BaPt(11-20) surface in P6_3/mmc, 7.5 Å film by SCAN+rVV10 -> calculated band gap 0.0 eV
Ta2MoSi2 in P4/mbm by PBEsol+DMFT -> largest lasting magnetic moment of any d shell in the paramagnetic regime 0.151 μ_B, instantaneous d-shell moment (maximum over sites) 1.736 μ_B, quasiparticle mass enhancement 1.067